Calculated properties

Formula, Space group, Functional, Density of electronic states g(E) within roughly 0.2 eV on either side of the Fermi level [states/eV per atom]
tetragonal Ti2RuSi2, P4/mbm, r2SCAN+rVV10, 0.555